Relaxed structures from a DFT study of these cases:
- C on O's site with added F near the interface of amorphous HfO2 on amorphous In2O3
- C on O's site near the interface of amorphous HfO2 on amorphous In2O3

They can include metastable forms and reference structures, such as a clean host or a free molecule. Learned potentials proposed many of the starting structures, and made any amorphous part.

A periodic cell (CFHf40In52O157, charge +4, net moment 1 μB), relaxed in r2SCAN:
251
Lattice="11 0 0 0 11 0 0 0 26.2338" pbc="T T T"
O 10.887 9.498 0.035
Hf 7.719 8.17 0.213
Hf 5.521 5.506 0.284
O 9.52 7.196 0.335
O 5.843 9.514 0.274
O 10.934 4.571 0.518
In 9.776 0.206 0.605
O 1.087 0.802 0.553
In 1.813 5.636 0.561
O 3.843 6.471 0.608
O 7.72 0.896 0.731
O 2.696 3.661 0.993
In 0.75 2.802 1.24
O 2.7 9.584 1.212
In 5.747 0.383 1.386
In 4.367 8.332 1.408
O 3.795 1.272 1.594
O 6.478 7.311 1.708
O 8.643 9.4 1.69
O 9.906 1.958 1.849
In 10.652 8.43 1.918
In 7.951 2.886 2.011
O 5.583 4.644 2.072
O 1.493 7.32 2.129
In 2.142 0.182 2.463
O 6.124 2.059 2.646
In 4.207 3.091 2.683
O 1.13 5.149 2.888
O 8.255 4.737 3.056
O 0.209 10.251 3.109
O 1.4 2.067 3.211
O 5.586 10.217 3.247
In 7.399 9.16 3.309
In 6.502 5.957 3.421
O 4.252 7.586 3.43
In 10.148 5.413 3.526
O 10.076 7.522 3.76
In 10.334 1.468 3.863
In 2.47 6.534 3.895
O 8.3 2.024 4.093
O 3.552 4.542 4.183
In 6.375 0.991 4.545
O 7.17 7.567 4.531
O 2.667 10.616 4.516
O 4.359 2.016 4.648
O 10.501 3.535 4.594
In 1.62 3.679 4.609
In 4.247 9.134 4.866
O 7.868 10.414 4.918
In 0.809 9.654 5.079
In 8.338 3.653 5.436
O 6.455 5.01 5.382
O 2.264 8.111 5.417
In 8.992 7.596 5.615
O 10.707 0.544 5.678
O 1.431 5.606 5.654
O 9.305 5.561 5.687
In 4.841 3.713 5.817
In 3.179 0.935 6.126
O 6.724 2.417 6.216
O 5.068 10.72 6.196
O 1.826 2.654 6.432
O 10.399 8.963 6.546
O 4.688 7.902 6.62
In 8.967 10.646 6.618
In 10.849 5.037 6.998
In 6.129 6.354 7.045
In 2.793 6.717 7.038
O 7.661 7.855 7.214
O 9.684 3.196 7.338
O 4.301 5.177 7.306
In 0.317 1.658 7.495
O 4.191 2.357 7.476
O 1.821 10.928 7.586
In 5.971 1.338 7.82
In 5.727 9.363 7.858
O 7.386 10.765 8.03
O 1.642 5.209 8.242
O 10.043 0.225 8.379
O 10.304 6.583 8.367
In 2.96 3.653 8.544
O 7.348 5.183 8.594
In 0.293 9.422 8.575
O 2.205 8.05 8.77
O 4.667 10.977 9.023
In 8.391 7.134 9.058
O 5.934 7.694 9.11
In 8.626 3.365 9.211
O 1.467 2.238 9.339
O 6.637 2.425 9.514
In 2.622 0.41 9.578
O 9.551 8.874 9.728
In 0.565 5.809 9.904
O 10.277 4.232 10.003
In 6.005 4.493 10.049
C 2.689 7.755 9.97
In 8.642 10.842 10.011
O 3.32 6.69 10.105
O 4.077 4.017 10.269
O 1.129 10.198 10.391
O 9.23 1.816 10.665
O 6.733 10.189 10.723
In 5.542 0.925 10.848
In 6.036 8.24 11.049
In 0.249 2.747 11.128
O 7.912 7.199 11.182
O 3.558 1.114 11.341
O 7.551 4.32 11.437
O 1.535 4.632 11.5
O 0.41 7.095 11.501
F 5.474 6.106 11.585
In 1.823 8.787 11.812
In 9.647 8.262 11.86
In 3.498 5.189 11.979
O 8.964 10.262 12.102
O 6.64 1.265 12.537
In 8.227 2.631 12.47
O 0.947 1.583 12.793
O 10.156 3.68 12.882
In 7.652 5.824 12.889
In 0.175 5.481 13.048
O 5.815 8.74 13.004
In 3.024 2.176 13.064
O 4.457 3.68 13.144
O 0.211 9.019 13.278
In 7.145 10.354 13.284
O 9.431 6.795 13.446
O 3.141 9.107 13.373
In 10.28 10.846 13.61
O 3.525 6.273 13.796
O 9.245 1.586 14.048
O 1.575 3.958 14.176
O 7.3 3.558 14.28
O 6.264 6.071 14.414
O 3.675 0.974 14.601
Hf 0.135 2.627 14.607
Hf 4.513 8.034 14.556
O 8.856 9.402 14.671
In 2.246 10.399 14.751
Hf 5.422 4.152 14.884
O 0.623 6.326 14.916
O 6.932 0.336 15.173
O 0.523 0.527 15.184
Hf 10.414 7.977 15.222
Hf 2.402 5.499 15.491
O 6.237 8.454 15.561
Hf 7.995 2.167 15.697
O 9.714 3.591 15.714
O 1.21 8.817 15.7
O 3.592 3.857 15.881
O 3.862 9.694 16.007
Hf 4.935 0.566 16.216
O 9.029 6.471 16.17
O 3.45 7.137 16.21
O 5.925 2.544 16.268
Hf 7.042 6.857 16.441
Hf 8.081 10.007 16.541
O 9.199 0.748 16.624
O 0.97 2.468 16.571
O 5.755 5.256 16.691
O 9.935 9.042 16.961
Hf 9.36 4.751 17.307
Hf 2.385 8.528 17.323
Hf 0.164 0.826 17.437
O 1.835 5.065 17.386
O 8.07 3.193 17.541
O 6.281 10.74 17.505
O 3.65 1.117 17.612
Hf 2.609 3.127 17.663
O 7.509 8.346 17.703
O 1.442 10.338 17.936
Hf 6.29 3.96 18.083
O 0.807 7.455 18.1
O 7.634 5.614 18.288
O 4.435 3.407 18.561
O 10.641 4.484 18.757
O 8.557 10.249 18.835
O 1.52 1.675 18.944
O 10.093 1.572 19.04
Hf 10.178 8.611 18.974
O 3.229 9.015 19.162
Hf 6.588 9.654 19.152
Hf 2.945 0.129 19.398
Hf 1.273 5.823 19.351
O 5.826 7.851 19.496
O 2.15 3.883 19.641
O 3.212 6.224 19.636
O 9.065 7.26 19.883
O 4.974 10.725 19.919
Hf 0.242 2.95 20.135
O 6.138 4.479 20.122
Hf 7.156 6.419 20.247
Hf 8.963 0.577 20.427
O 10.575 9.987 20.361
Hf 4.1 3.679 20.536
O 7.225 1.803 20.585
O 0.494 7.513 20.589
Hf 4.039 7.663 20.57
O 3.68 1.705 20.792
O 7.21 10.245 21.068
O 0.312 4.947 21.172
O 2.002 10.72 21.228
O 9.602 2.491 21.342
O 8.461 5.148 21.296
Hf 5.644 0.783 21.532
O 5.483 6.628 21.588
Hf 7.482 3.49 21.833
Hf 9.92 6.552 21.849
Hf 0.895 9.117 21.817
O 1.108 2.48 21.991
O 3.214 4.72 22.012
O 7.829 7.586 22.014
O 2.793 8.049 22.11
O 5.395 2.857 22.157
O 9.31 0.142 22.39
O 10.034 8.531 22.677
O 4.286 10.927 22.741
Hf 2.504 1.07 22.818
Hf 8.062 9.564 22.899
Hf 1.336 4.455 23.017
O 6.506 4.765 23.24
O 0.665 6.47 23.201
Hf 10.261 1.778 23.275
Hf 6.528 6.786 23.413
O 6.805 0.314 23.529
O 8.255 2.789 23.517
Hf 4.478 4.379 23.614
O 6.189 8.817 23.678
O 0.834 0.552 23.774
O 3.03 2.807 23.826
O 9.224 6.279 23.929
O 1.18 9.001 23.896
O 10.81 3.637 24.051
O 4.611 6.397 24.094
Hf 2.652 7.289 24.072
O 2.498 5.212 24.535
Hf 5.051 10.306 24.537
Hf 10.48 7.859 24.722
O 8.611 9.035 24.828
O 3.151 0.406 24.885
O 9.385 1.127 25.019
O 3.55 8.893 24.992
Hf 7.45 1.769 25.077
In 9.41 4.704 25.313
O 4.978 3.876 25.528
O 6.915 6.563 25.478
O 5.496 1.141 25.57
Hf 1.806 10.076 25.584
O 1.268 7.313 25.658
In 3.577 2.231 25.865
O 7.853 3.589 26.182

A periodic cell (CFHf40In52O157, charge +4, net moment 1 μB), relaxed in r2SCAN:
251
Lattice="11 0 0 0 11 0 0 0 26.2338" pbc="T T T"
O 10.908 9.502 0.05
Hf 5.382 5.501 0.151
Hf 7.767 8.231 0.239
O 9.526 7.195 0.297
O 5.841 9.531 0.261
O 1.134 0.812 0.542
In 9.774 0.215 0.569
O 10.941 4.601 0.58
O 7.718 0.92 0.717
In 1.795 5.713 0.681
O 3.817 6.565 0.666
O 2.72 3.706 0.973
In 0.786 2.807 1.236
O 2.738 9.606 1.212
In 5.762 0.407 1.389
In 4.427 8.393 1.51
O 3.816 1.304 1.579
O 8.701 9.481 1.689
O 9.948 1.936 1.818
O 6.614 7.569 1.892
In 7.996 2.868 1.97
O 5.574 4.723 1.957
In 10.693 8.547 2
O 1.528 7.457 2.218
In 2.184 0.202 2.479
O 6.15 2.112 2.618
In 4.238 3.143 2.647
O 8.348 4.784 2.794
O 1.209 5.248 2.88
O 1.441 2.098 3.206
O 5.639 10.246 3.238
O 0.292 10.288 3.228
In 6.66 5.95 3.262
In 7.428 9.119 3.328
In 10.193 5.4 3.417
O 4.316 7.649 3.515
O 9.862 7.486 3.61
In 10.372 1.447 3.846
In 2.528 6.598 3.961
O 8.35 2.057 4.057
O 3.563 4.594 4.158
In 6.425 1.03 4.533
O 10.546 3.55 4.512
O 2.792 10.677 4.491
O 4.393 2.101 4.587
In 1.658 3.693 4.642
O 7.151 7.525 4.67
In 4.327 9.22 4.944
O 7.922 10.41 4.885
O 6.546 4.978 5.13
In 1.008 9.799 5.29
In 8.411 3.646 5.469
O 2.397 8.153 5.483
O 9.395 5.559 5.622
In 9.091 7.584 5.595
O 10.671 0.546 5.692
In 4.901 3.833 5.723
O 1.493 5.638 5.674
In 3.311 1.03 6.094
O 6.753 2.49 6.142
O 5.206 10.858 6.165
O 1.794 2.587 6.459
In 6.289 6.623 6.509
O 10.441 8.903 6.456
In 8.993 10.571 6.611
O 4.809 8.155 6.821
In 10.915 5.007 6.991
O 4.598 5.441 7.19
In 2.826 6.767 7.152
O 9.793 3.127 7.276
O 7.669 8.13 7.281
O 1.927 10.838 7.311
O 4.258 2.604 7.356
In 0.316 1.479 7.508
In 6.02 1.571 7.846
In 5.925 9.553 7.939
O 7.49 0.052 8.025
O 7.575 5.197 7.974
O 1.731 4.972 8.192
O 10.3 6.606 8.315
O 10.147 10.903 8.407
In 2.792 3.289 8.625
In 0.099 8.831 8.592
O 1.857 7.673 8.738
O 4.578 0.323 8.86
In 8.27 6.988 8.992
In 8.666 3.483 9.065
In 5.783 4.819 9.063
O 6.705 2.832 9.304
O 1.432 1.863 9.396
In 2.493 10.85 9.38
O 6.141 6.842 9.608
In 0.81 5.917 9.78
O 9.34 8.658 9.836
O 10.408 4.255 9.875
In 8.594 10.71 9.946
O 4.118 4.136 9.995
O 6.516 9.672 10.07
O 0.986 9.802 10.361
O 9.141 1.795 10.623
O 3.754 9.688 10.786
In 5.168 0.244 10.866
In 5.293 8.113 11.007
In 0.185 2.763 11.08
O 7.62 4.388 11.087
O 8.496 6.412 11.103
F 3.448 1.447 11.423
O 3.568 7.005 11.408
O 1.648 4.501 11.454
O 0.573 7.073 11.49
C 8.087 5.388 11.743
In 2.121 8.596 11.704
In 3.666 5.046 11.796
In 9.796 8.203 11.879
O 8.833 10.133 12.045
O 6.536 0.797 12.231
In 7.863 2.404 12.221
O 0.82 1.665 12.782
O 10.17 3.901 12.937
In 0.501 5.534 12.99
O 5.787 8.595 13.012
O 4.464 3.669 13.107
In 2.857 2.374 13.286
O 0.244 9.13 13.314
In 7.149 10.083 13.41
O 3.071 8.926 13.541
In 10.245 10.923 13.463
O 9.701 6.939 13.574
O 9.143 1.653 13.876
In 8.561 5.17 13.88
O 7.12 3.358 13.987
O 1.578 3.928 14.234
O 4.141 6.027 14.292
O 3.589 0.942 14.538
Hf 0.009 2.673 14.597
Hf 4.488 8.075 14.706
O 8.828 9.441 14.705
In 2.162 10.372 14.706
Hf 5.353 4.329 14.879
O 6.876 5.794 14.856
O 0.855 6.425 14.854
O 6.851 0.364 15.118
O 0.458 0.589 15.134
Hf 10.485 8.05 15.216
O 9.498 3.822 15.502
Hf 7.855 2.191 15.592
Hf 2.498 5.546 15.634
O 6.241 8.418 15.683
O 1.211 8.868 15.767
O 3.548 3.793 15.899
O 3.851 9.759 16.024
Hf 4.844 0.582 16.193
O 5.877 2.636 16.211
O 9.177 6.549 16.304
O 3.362 7.243 16.357
O 9.116 0.894 16.526
O 0.739 2.551 16.597
Hf 7.057 6.856 16.603
Hf 8.076 10.108 16.551
O 5.566 5.383 16.858
O 10.04 9.429 16.958
Hf 0.069 0.778 17.403
O 8.005 3.241 17.44
Hf 9.335 4.763 17.356
O 1.808 5.084 17.435
Hf 2.273 8.564 17.448
O 6.211 10.71 17.453
O 3.6 1.168 17.591
Hf 2.523 3.108 17.675
O 7.798 8.403 17.778
O 1.501 10.425 17.919
Hf 6.206 3.985 18.067
O 0.662 7.506 18.154
O 7.647 5.6 18.31
O 4.364 3.398 18.562
O 10.605 4.487 18.797
O 8.441 10.426 18.799
O 1.471 1.695 18.921
Hf 9.935 8.634 18.872
O 10.061 1.569 19.024
Hf 6.536 9.692 19.147
O 3.183 9.053 19.247
Hf 2.904 0.161 19.414
Hf 1.209 5.847 19.425
O 5.824 7.836 19.407
O 3.148 6.276 19.638
O 2.104 3.893 19.661
O 9.028 7.218 19.925
O 4.954 10.771 19.893
Hf 0.214 2.943 20.146
O 6.075 4.499 20.114
Hf 7.116 6.424 20.301
O 10.473 9.914 20.284
Hf 8.918 0.613 20.425
Hf 4.048 3.666 20.532
O 7.179 1.802 20.575
Hf 4.023 7.671 20.591
O 0.489 7.44 20.686
O 3.617 1.704 20.814
O 7.173 10.224 21.059
O 0.279 4.924 21.21
O 1.91 10.735 21.212
O 9.561 2.496 21.326
O 8.425 5.133 21.302
Hf 5.614 0.776 21.556
O 5.479 6.696 21.632
Hf 7.446 3.48 21.824
Hf 0.838 9.101 21.792
Hf 9.879 6.539 21.875
O 1.058 2.471 22.007
O 3.183 4.739 21.994
O 7.814 7.584 22.028
O 2.766 8.021 22.122
O 5.356 2.851 22.152
O 9.307 0.132 22.368
O 10.011 8.53 22.683
O 4.243 10.883 22.715
Hf 2.464 1.049 22.824
Hf 8.047 9.568 22.897
Hf 1.3 4.439 23.057
O 6.482 4.764 23.225
Hf 10.228 1.78 23.274
O 0.558 6.423 23.299
O 6.763 0.305 23.479
O 8.215 2.745 23.473
Hf 6.602 6.764 23.492
Hf 4.446 4.368 23.576
O 6.206 8.792 23.709
O 0.8 0.554 23.792
O 2.975 2.809 23.81
O 9.075 6.301 23.939
O 1.169 8.988 23.887
O 10.763 3.638 24.088
Hf 2.65 7.289 24.093
O 4.66 6.353 24.2
O 2.513 5.221 24.513
Hf 5.047 10.291 24.532
Hf 10.477 7.865 24.733
O 8.626 9.081 24.834
O 3.143 0.398 24.858
O 9.346 1.105 24.989
O 3.55 8.891 24.968
Hf 7.423 1.791 25.073
In 9.418 4.774 25.378
O 5.488 1.123 25.549
O 4.967 3.808 25.463
O 6.876 6.601 25.603
Hf 1.818 10.062 25.593
O 1.284 7.33 25.68
In 3.549 2.211 25.854
O 7.879 3.571 26.128

A periodic cell (CFHf40In52O157, charge +5), relaxed in r2SCAN:
251
Lattice="11 0 0 0 11 0 0 0 26.2338" pbc="T T T"
Hf 5.384 5.518 0.132
O 10.944 9.474 0.052
O 9.506 7.118 0.237
Hf 7.779 8.238 0.26
O 5.864 9.522 0.257
O 1.119 0.827 0.542
In 9.805 0.198 0.592
O 3.832 6.606 0.606
O 7.727 0.888 0.735
O 10.803 4.663 0.821
O 2.682 3.758 0.878
In 1.808 5.806 0.859
O 2.891 9.784 1.112
In 0.828 2.826 1.285
In 5.727 0.407 1.392
In 4.382 8.398 1.54
O 3.808 1.397 1.582
O 8.775 9.424 1.707
O 9.975 1.945 1.819
O 5.551 4.743 1.941
O 6.633 7.567 1.89
In 7.995 2.812 1.969
In 10.823 8.517 2.024
O 1.619 7.503 2.226
In 2.213 0.207 2.478
O 6.148 2.107 2.621
In 4.257 3.17 2.682
O 1.334 4.999 2.928
O 8.272 4.678 3
In 10.265 5.25 2.973
O 1.447 2.052 3.247
O 5.63 10.23 3.227
O 0.324 10.271 3.232
In 6.578 5.986 3.276
In 7.433 9.134 3.309
O 9.944 7.273 3.498
O 4.364 7.58 3.531
In 10.393 1.435 3.855
In 2.456 6.596 3.931
O 8.362 1.969 4.026
O 3.61 4.584 4.215
In 6.445 1.026 4.544
O 10.507 3.592 4.48
O 2.838 10.645 4.476
O 4.452 2.086 4.606
In 1.651 3.699 4.645
O 7.223 7.541 4.666
In 4.35 9.178 4.937
O 7.906 10.389 4.892
O 6.503 5.037 5.147
In 8.402 3.72 5.242
In 1.048 9.762 5.27
In 9.199 7.462 5.446
O 2.425 8.13 5.491
O 10.697 0.477 5.675
O 1.518 5.629 5.731
In 4.921 3.841 5.754
O 9.255 5.512 5.928
In 3.358 1.009 6.062
O 6.821 2.543 6.143
O 5.246 10.841 6.169
O 10.452 8.812 6.403
O 1.848 2.561 6.456
In 6.328 6.64 6.517
In 9.024 10.479 6.582
O 4.824 8.144 6.837
In 10.93 4.95 6.998
In 2.851 6.745 7.161
O 9.92 3.017 7.304
O 4.656 5.44 7.292
O 1.972 10.789 7.267
O 4.319 2.585 7.357
O 7.654 8.097 7.359
In 0.361 1.404 7.461
In 6.086 1.582 7.83
In 5.976 9.562 7.905
O 7.548 0.057 8.004
O 7.619 5.084 8.149
O 1.734 4.933 8.246
O 10.358 6.576 8.401
O 10.197 10.796 8.387
In 2.833 3.263 8.572
In 0.107 8.756 8.575
O 4.611 0.33 8.84
O 1.901 7.662 8.771
In 8.693 3.349 8.964
In 8.318 6.921 9.02
In 5.807 4.78 9.15
O 1.519 1.772 9.349
In 2.549 10.741 9.306
O 6.74 2.728 9.436
In 0.804 5.86 9.823
O 6.319 6.723 9.849
O 10.414 4.134 9.904
O 9.348 8.616 9.88
In 8.614 10.665 9.915
O 4.119 4.066 10.033
O 6.553 9.701 10.073
O 1.019 9.778 10.376
O 9.196 1.698 10.646
O 3.831 9.667 10.744
In 5.189 0.285 10.834
In 0.271 2.553 10.899
In 5.38 8.116 11.012
O 8.99 6.171 11.07
O 7.785 4.319 11.218
O 3.65 6.979 11.343
F 3.405 1.385 11.484
O 1.593 4.457 11.542
C 8.8 5.025 11.537
O 0.657 7.08 11.536
In 2.233 8.551 11.608
In 3.642 5.037 11.796
In 9.89 8.255 11.873
O 8.817 10.143 12.064
In 7.816 2.38 12.189
O 6.483 0.814 12.295
O 9.573 4.52 12.504
O 0.71 1.746 12.8
In 0.473 5.586 13.015
O 5.774 8.601 13.033
O 4.413 3.64 13.118
In 2.783 2.386 13.281
O 0.19 9.169 13.401
In 7.131 10.077 13.433
In 10.203 10.992 13.425
O 3.044 8.879 13.515
O 9.594 7.021 13.567
O 9.149 1.794 13.842
O 7.154 3.545 14.024
O 1.349 3.942 14.241
O 3.976 6.008 14.232
In 8.489 5.394 14.262
O 3.501 0.963 14.555
O 6.623 6.016 14.746
Hf 4.47 8.039 14.673
O 8.795 9.507 14.745
In 2.145 10.336 14.677
Hf 10.997 2.566 14.781
Hf 5.263 4.367 14.869
O 0.73 6.448 14.887
O 6.837 0.412 15.117
O 0.433 0.535 15.131
Hf 10.467 8.17 15.213
O 9.556 3.894 15.476
Hf 7.789 2.227 15.551
Hf 2.398 5.569 15.653
O 6.171 8.502 15.719
O 1.218 8.864 15.791
O 3.448 3.813 15.859
O 3.82 9.748 15.998
Hf 4.799 0.568 16.193
O 5.818 2.659 16.169
O 9 6.506 16.197
O 3.351 7.215 16.358
O 9.125 0.981 16.475
Hf 8.063 10.185 16.582
O 0.736 2.467 16.651
Hf 6.938 6.941 16.653
O 5.537 5.371 16.838
O 10.058 9.526 16.991
O 7.978 3.27 17.384
Hf 9.282 4.788 17.404
O 1.73 5.054 17.436
Hf 0.028 0.702 17.491
Hf 2.28 8.542 17.477
O 6.195 10.749 17.464
O 3.572 1.158 17.592
Hf 2.504 3.093 17.706
O 7.822 8.435 17.738
O 1.489 10.387 17.976
Hf 6.179 3.992 18.065
O 0.624 7.492 18.114
O 7.613 5.617 18.311
O 4.348 3.389 18.544
O 10.561 4.484 18.809
O 8.428 10.465 18.794
Hf 9.964 8.646 18.913
O 10.04 1.583 19.042
O 1.457 1.677 18.957
O 3.22 9.07 19.235
Hf 6.531 9.708 19.161
O 5.829 7.828 19.337
Hf 2.906 0.155 19.449
Hf 1.184 5.847 19.426
O 3.102 6.343 19.553
O 2.097 3.896 19.651
O 8.988 7.251 19.901
O 4.967 10.778 19.912
O 6.049 4.503 20.095
Hf 0.207 2.946 20.175
Hf 7.094 6.433 20.323
O 10.466 9.952 20.298
Hf 8.908 0.624 20.46
Hf 4.06 3.638 20.538
O 7.18 1.813 20.578
O 0.442 7.477 20.635
Hf 4.008 7.674 20.58
O 3.604 1.694 20.829
O 7.193 10.227 21.063
O 0.279 4.933 21.195
O 1.91 10.723 21.225
O 8.433 5.129 21.256
O 9.558 2.507 21.351
Hf 5.631 0.775 21.593
O 5.472 6.742 21.611
Hf 7.462 3.484 21.837
Hf 0.845 9.095 21.818
O 3.196 4.753 21.932
Hf 9.86 6.547 21.877
O 1.044 2.484 22.024
O 7.817 7.584 22.022
O 5.365 2.85 22.145
O 2.739 8.004 22.1
O 9.311 0.154 22.398
O 10.008 8.54 22.681
O 4.248 10.877 22.718
Hf 2.48 1.062 22.833
Hf 8.06 9.58 22.919
Hf 1.3 4.453 23.057
O 6.482 4.8 23.163
Hf 10.234 1.803 23.318
O 0.544 6.435 23.262
O 6.769 0.323 23.478
O 8.22 2.766 23.499
Hf 4.443 4.405 23.549
Hf 6.624 6.782 23.513
O 6.221 8.81 23.702
O 0.811 0.563 23.809
O 2.984 2.836 23.774
O 9.059 6.294 23.905
O 1.175 8.984 23.9
Hf 2.651 7.298 24.112
O 10.79 3.671 24.165
O 4.688 6.38 24.192
O 2.563 5.236 24.421
Hf 5.056 10.29 24.555
Hf 10.485 7.865 24.737
O 3.162 0.454 24.834
O 8.639 9.086 24.845
O 3.545 8.921 24.938
O 9.355 1.105 25.013
Hf 7.436 1.798 25.102
O 5.001 3.825 25.42
In 9.408 4.847 25.44
O 5.501 1.128 25.564
O 6.9 6.598 25.602
Hf 1.829 10.132 25.581
O 1.259 7.232 25.657
In 3.57 2.26 25.839
O 7.894 3.576 26.157

A periodic cell (CFHf40In52O157, charge +5), relaxed in r2SCAN:
251
Lattice="11 0 0 0 11 0 0 0 26.2338" pbc="T T T"
O 10.946 9.527 0.066
Hf 5.402 5.517 0.167
O 9.559 7.185 0.292
Hf 7.809 8.261 0.291
O 5.907 9.542 0.265
O 0.059 4.649 0.547
In 9.857 0.291 0.607
O 1.15 0.846 0.606
O 3.861 6.614 0.651
O 7.766 0.964 0.758
In 1.803 5.855 0.856
O 2.827 3.783 0.979
O 2.909 9.736 1.17
In 5.798 0.428 1.413
In 0.892 2.912 1.365
O 3.867 1.364 1.599
In 4.467 8.409 1.57
O 8.773 9.495 1.711
O 10.017 2.027 1.852
O 6.659 7.588 1.922
In 8.04 2.881 2.018
O 5.642 4.757 1.961
In 10.782 8.562 2.071
O 1.524 7.469 2.273
In 2.245 0.223 2.503
O 6.186 2.14 2.65
In 4.29 3.187 2.676
O 8.418 4.784 2.858
O 1.214 4.959 2.944
O 1.49 2.067 3.285
In 6.727 5.963 3.289
In 7.486 9.137 3.349
O 0.335 10.321 3.26
O 5.686 10.257 3.251
In 10.265 5.406 3.5
O 9.848 7.497 3.641
O 4.325 7.646 3.55
In 10.418 1.467 3.876
In 2.473 6.612 3.931
O 8.387 2.035 4.079
O 3.625 4.62 4.189
O 2.842 10.677 4.516
In 6.459 1.035 4.557
O 4.437 2.102 4.617
O 10.56 3.531 4.682
In 1.71 3.695 4.669
O 7.152 7.551 4.696
O 7.943 10.406 4.93
In 4.349 9.207 4.974
O 6.589 4.99 5.162
In 1.041 9.808 5.298
In 8.448 3.643 5.485
O 2.41 8.167 5.517
In 9.103 7.618 5.618
O 10.717 0.553 5.719
In 4.946 3.843 5.734
O 9.392 5.59 5.656
O 1.517 5.665 5.682
In 3.354 1.034 6.11
O 6.799 2.494 6.17
O 5.233 10.859 6.22
O 1.86 2.609 6.505
In 6.292 6.647 6.511
O 10.469 8.926 6.489
In 9.034 10.602 6.632
O 4.817 8.166 6.871
In 10.93 5.006 6.965
O 4.61 5.45 7.216
In 2.83 6.792 7.16
O 7.668 8.162 7.295
O 1.971 10.848 7.345
O 4.316 2.623 7.383
O 9.827 3.142 7.365
In 0.353 1.504 7.508
In 6.061 1.592 7.887
O 7.531 0.08 8.047
O 7.598 5.228 8.021
In 5.956 9.58 7.958
O 1.713 4.995 8.201
O 10.334 6.629 8.304
O 10.194 10.942 8.433
In 2.825 3.342 8.577
In 0.158 8.877 8.598
O 1.903 7.678 8.816
O 4.629 0.373 8.962
In 8.318 7.022 8.961
In 8.668 3.549 9.106
In 5.769 4.836 9.059
O 6.706 2.892 9.326
O 1.495 1.895 9.383
In 2.567 10.862 9.394
O 6.167 6.848 9.631
In 0.791 5.944 9.782
O 9.378 8.694 9.813
In 8.63 10.773 9.94
O 4.057 4.275 10.014
O 10.391 4.324 9.976
O 6.577 9.719 10.104
O 1.023 9.87 10.388
O 9.172 1.859 10.641
O 3.806 9.562 10.74
In 0.235 2.72 10.932
In 5.204 0.208 10.973
In 5.409 8.124 11.024
O 7.591 4.423 11.133
O 8.543 6.424 11.059
F 3.307 1.177 11.497
O 1.614 4.508 11.514
O 0.613 7.092 11.524
C 7.717 5.615 11.623
In 2.115 8.658 11.736
In 9.762 8.225 11.835
In 3.651 4.962 11.909
O 8.864 10.204 12.014
O 3.896 7.016 12.071
O 6.577 0.98 12.276
In 7.981 2.582 12.29
O 7.047 5.957 12.645
O 0.66 1.727 12.73
In 0.319 5.488 12.945
O 5.755 8.879 12.981
O 4.391 3.362 13.055
O 9.811 4.03 13.112
In 2.707 2.21 13.308
O 0.189 9.107 13.265
In 7.2 10.263 13.41
In 10.317 10.987 13.373
O 9.573 6.941 13.528
O 3.001 8.988 13.584
O 9.037 1.644 13.936
O 1.43 3.891 14.216
O 3.929 5.598 14.209
Hf 4.415 7.625 14.172
O 7.093 3.604 14.261
In 8.425 5.331 14.252
O 8.89 9.592 14.649
O 3.654 0.97 14.658
Hf 10.895 2.674 14.667
In 2.271 10.413 14.85
Hf 5.06 3.95 14.92
O 0.657 6.357 14.887
O 0.517 0.652 15.065
O 6.115 7.177 15.101
Hf 10.465 8.112 15.069
O 6.851 0.288 15.289
Hf 2.309 5.443 15.616
Hf 7.803 2.166 15.673
O 9.45 3.729 15.684
O 1.107 8.958 15.753
O 3.369 3.625 15.937
O 3.242 7.199 16.034
O 8.615 6.248 16.185
O 5.791 2.482 16.283
O 3.769 9.777 16.34
Hf 4.858 0.483 16.443
O 9.248 0.956 16.51
O 0.743 2.594 16.638
O 5.678 5.097 16.617
Hf 8.253 10.164 16.557
Hf 6.741 6.89 16.92
O 9.735 8.798 16.895
O 6.878 8.842 17.079
Hf 2.285 8.519 17.322
Hf 0.067 0.917 17.516
Hf 9.188 4.664 17.48
O 1.831 5.074 17.484
O 7.949 3.077 17.567
O 3.454 1.121 17.706
Hf 2.474 3.074 17.776
O 6.184 0.091 17.895
O 1.146 10.305 18.008
Hf 6.171 3.865 18.104
O 0.703 7.43 18.127
O 7.528 5.475 18.394
O 4.323 3.399 18.561
O 8.62 10.313 18.658
O 10.574 4.531 18.839
O 1.409 1.676 19.034
O 5.755 7.586 19.004
Hf 10.117 8.64 18.96
O 9.992 1.665 19.056
O 2.975 9.076 19.142
Hf 6.621 9.529 19.093
Hf 1.252 5.866 19.43
O 8.358 7.79 19.376
Hf 2.794 0.092 19.461
O 3.105 6.461 19.614
O 2.112 3.891 19.705
Hf 0.185 3.001 20.227
O 6.022 4.436 20.156
O 4.921 10.106 20.216
Hf 7.068 6.461 20.34
Hf 8.934 0.575 20.432
O 10.483 9.983 20.398
Hf 4.042 7.914 20.512
O 7.164 1.753 20.58
Hf 4.104 3.54 20.572
O 0.101 7.442 20.578
O 3.807 1.523 20.654
O 7.335 10.183 20.979
O 8.512 5.145 21.122
O 0.335 4.928 21.279
O 1.895 10.733 21.299
O 9.541 2.503 21.366
O 5.522 7.018 21.548
Hf 5.668 0.606 21.564
Hf 7.461 3.47 21.758
Hf 0.82 9.08 21.841
O 3.248 4.696 21.949
O 1.095 2.457 22.021
O 7.952 7.503 21.994
O 2.669 7.995 22.018
Hf 9.903 6.423 22.073
O 5.362 2.787 22.19
O 9.32 0.166 22.4
O 10.039 8.514 22.772
O 4.235 10.93 22.784
Hf 2.453 1.038 22.925
Hf 8.116 9.575 22.903
O 6.475 4.893 22.967
Hf 1.377 4.407 23.092
Hf 10.217 1.815 23.324
O 0.592 6.443 23.329
O 6.775 0.289 23.414
O 8.164 2.804 23.478
Hf 4.496 4.394 23.543
Hf 6.646 6.822 23.528
O 6.26 8.826 23.644
O 2.971 2.842 23.825
O 0.79 0.615 23.888
O 1.218 9.047 23.888
O 9.069 6.273 23.993
O 10.76 3.692 24.061
O 4.72 6.393 24.137
Hf 2.683 7.319 24.077
O 2.613 5.26 24.445
Hf 5.094 10.304 24.558
Hf 10.527 7.931 24.809
O 3.167 0.444 24.913
O 3.605 8.917 24.917
O 8.636 9.091 24.854
O 9.337 1.149 25.014
Hf 7.437 1.873 25.12
O 5.082 3.823 25.406
In 9.482 4.822 25.474
O 5.539 1.133 25.555
O 6.886 6.634 25.614
O 1.362 7.38 25.675
Hf 1.877 10.087 25.662
In 3.607 2.267 25.879
O 7.926 3.612 26.168
